Simulation summary

## NaTeF$_5$ (Pnma)
DFT-r2SCAN results
net magnetic moment μ: 0.0 μB/atom